zinc-blende CdSe (F-43m) | GW (G0W0 from PBE) | theoretical energy gap: 1.2 eV; vs expt.: band gap 1.7 eV (zincblende, 300 K)
CoAl$_2$Ni (Cm) | optB88-vdW | DOS near E$_F$ (about ±0.2 eV): 0.518 states/eV per atom | mean Fermi speed: 3.351 10⁵ m/s
Ga8Te3Se3S2 (P3m1) | MACE-MPA-0+D3(BJ) (machine-learned potential) | ΔE$_f$: -0.5 eV per atom
BaZrAl$_4$Ge$_4$ (P2/m), -0.5% equibiaxial strain in (001) | PBE (remark: doubtful) | total energy per atom referenced to zero strain: 0.279 meV atom⁻¹
SnGeSe$_2$, 2D sheet | HSE06@PBE | theoretical minimum direct band gap: 1.607 eV
NaSn2 (I4/mmm), on the lattice of NaIn2 | PW91 | DOS near E$_F$ (about ±0.2 eV): 0.523 states/eV per atom | mean Fermi speed: 8.670 10⁵ m/s
Mg$_2$CdSbCl$_3$ (P4/mmm), at the lattice parameters of Mg$_2$CdAsCl$_3$ | PBE | mean NN distance: 2.665 Å | mean Sb-site bond distance (CN = 6): 2.715 Å
WC-type tantalum(III) nitride, 6 GPa | WC | DOS near E$_F$ (about ±0.2 eV): 0.035 states/eV per atom
Hf5NbCN5 (P3m1), at 8 GPa | PBE | relative volume change: -2.787 %
MgCo$_6$Ge$_6$ (P6/mmm) | PBE (remark: doubtful: it includes the strain energy of another functional's geometry) | ΔE$_f$: -0.2 eV per atom
AgCuN (P6$_3$/mmc), initial structure: P63/mmc | PBE+D2 (remark: doubtful: it includes the strain energy of another functional's geometry) | ΔE$_f$: 0.7 eV per atom
Ga3AlP4 (Amm2) | PBE+D3 (remark: doubtful: the cell isn't fully relaxed) | mean atomic volume: 21 Å^3/atom